{"formula": "compacted amorphous SiO2", "case": "reaction Si-O + NH3 → Si-NH2 + H-O of one molecule with one Si-O bond, local geometry of one site selected for a low transition state: Si–O 1.64 Å, Si–O–Si 122°, 4 O nearest neighbours at the attacked Si, 2 Si at the leaving O", "xc": "transition-state theory on r2SCAN+rVV10", "remark": "not checked against measurements; the glass is a bond-switching model; no tunnelling or back reaction", "log10 of the prefactor in s⁻¹ (including the zero-point term, 25 °C)": 14.7, "log10 of the rate constant in s⁻¹ (once the molecule is beside the bond, 400 °C)": 6.7, "log10 of the rate per bond in s⁻¹ (in equilibrium with the gas at 1 bar, 400 °C)": 0.8, "log10 of the prefactor in s⁻¹ (including the zero-point term, 400 °C)": 13.5, "log10 of the rate constant in s⁻¹ (once the molecule is beside the bond, 900 °C)": 9.3, "log10 of the rate per bond in s⁻¹ (in equilibrium with the gas at 1 bar, 900 °C)": 2.7}
{"formula": "monoclinic HfO2", "sg": "P21/c", "case": "W on Hf's site next to Zr on Hf's site, charge +1, spin 1/2, about C1 symmetry, nucleus: W with 7 O at 1.91 to 2.21 Å, part of the defect and with the most spin", "xc": "DD-PBE0 on HSE06 geometries", "net spin on the atom (in its Voronoi cell) [electrons]": 0.758}